DFT results

Compound & Space group & System & Method & Result & observed \\
\hline
BaCuSb & P63/mmc & - & r2SCAN+rVV10 & percent change of axes for 1 percent of volume (a) 0.27; percent change of axes for 1 percent of volume (c) 0.46 & - \\
CuSi₂P₃ & Cc, #9 & hole carriers & HSE06 with spin–orbit coupling & Seebeck coefficient at 600 K (doping 1e+18 per cm³) 622 μV/K; Seebeck coefficient at 600 K (doping 1e+19 per cm³) 424 μV/K; Seebeck coefficient at 600 K (doping 1e+20 per cm³) 228 μV/K; Seebeck coefficient at 600 K (doping 1e+21 per cm³) 59 μV/K & - \\
Hf₃Ge₂ & P4/mbm, #127 & Hf 4f XPS peak, reference: hafnium, in space group 194 & DFT-r2SCAN & binding energy from the Fermi level 14.11 eV; binding energy shift -0.09 eV; initial state part of the shift -0.13 eV; screening part of the shift 0.04 eV & - \\
Ba₂ZnS₃ & Pnma, #62 & temp. 600 K & r2SCAN+rVV10 & lattice thermal conductivity within one 100 nm grain (a) 0.92 W/(m K); lattice thermal conductivity within one 100 nm grain (b) 1.1 W/(m K); lattice thermal conductivity within one 100 nm grain (c) 0.80 W/(m K) & - \\
SrMoSbO₆ & P3̄1c, #163 & temp. 600 K & r2SCAN+U & frequency below which heat is carried (50%) 57 cm-1; frequency below which heat is carried (90%) 218 cm-1 & - \\
LiBaAs & P6̄m2, #187 & temp. 600 K & r2SCAN+rVV10 & lattice thermal conductivity (a) 1.7 W/(m K); lattice thermal conductivity (b) 1.7 W/(m K); lattice thermal conductivity (c) 1.9 W/(m K) & - \\
Sr₂AlWO₆ & I4/mmm, #139 & - & r2SCAN+U & vibrational free energy (50 K) 64 meV/atom; vibrational free energy (100 K) 62 meV/atom; vibrational free energy (200 K) 52 meV/atom; vibrational free energy (298 K) 34 meV/atom; vibrational free energy (600 K) -56 meV/atom; vibrational free energy (1000 K) -233 meV/atom & - \\
CaAl2O4 & P21/c & Al 2p core level, reference: aluminium, in space group 225 & DFT-r2SCAN & binding energy from the valence band top 71.06 eV; binding energy shift -1.64 eV; initial state part of the shift -4.30 eV; screening part of the shift 2.66 eV & - \\
Sr₃Fe₂O₄Cl₂ & I4/mmm, #139 & temp. 300 K & r2SCAN+U & lattice thermal conductivity (a) 4.5 W/(m K); lattice thermal conductivity (b) 4.5 W/(m K); lattice thermal conductivity (c) 1.2 W/(m K) & - \\
Ag₂HgGeSe₂S₂ & C2, #5 & - & r2SCAN+rVV10 & energy above hull 21 meV/atom; cohesive energy 3.09 eV/atom; density 6.15 g/cm³; formation energy with spin-orbit coupling -0.250 eV/atom & - \\
parkerite-type Pd₃Bi₂Se₂ & - & n-type carriers & HSE06 with spin–orbit coupling & highest power factor over relaxation time (300 K) 0.41 ×10¹⁰ W/(m K² s); highest power factor over relaxation time (600 K) 1.1 ×10¹⁰ W/(m K² s); highest power factor over relaxation time (900 K) 1.7 ×10¹⁰ W/(m K² s) & - \\
AcSI & R3̄m, #166 & temp. 600 K & r2SCAN+rVV10 & frequency below which heat is carried in 100 nm grains (50%) 39 cm-1; frequency below which heat is carried in 100 nm grains (90%) 90 cm-1 & - \\
BaRh(BO₃)₂ & R3̄, #148 & - & DFT-r2SCAN & mean phonon frequency (Ba) 92 cm-1; mean phonon frequency (Rh) 263 cm-1; mean phonon frequency (B) 856 cm-1; mean phonon frequency (O) 485 cm-1 & - \\
K₅NaCe₂(SO₄)₆ & C2/m, #12 & - & r2SCAN+U & vibrational free energy (50 K) 84 meV/atom; vibrational free energy (100 K) 81 meV/atom; vibrational free energy (200 K) 70 meV/atom; vibrational free energy (298 K) 51 meV/atom; vibrational free energy (600 K) -38 meV/atom; vibrational free energy (1000 K) -209 meV/atom & - \\
calcium sulfoaluminate (Ca₄Al₆O₁₂(SO₄)) & I4̄, #82 & - & DFT-r2SCAN & energy above hull 18 meV/atom; cohesive energy 6.00 eV/atom; density 2.55 g/cm³ & Ca4Al6O12(SO4) (cubic, distorted sodalite type, I4132): density = 2607 kg/m³ (X-ray) \\
BaIn2O4 & P21/m & electrons & HSE06 with spin–orbit coupling & highest power factor over relaxation time (300 K) 2.4 ×10¹⁰ W/(m K² s); highest power factor over relaxation time (600 K) 6.7 ×10¹⁰ W/(m K² s); highest power factor over relaxation time (900 K) 12 ×10¹⁰ W/(m K² s) & - \\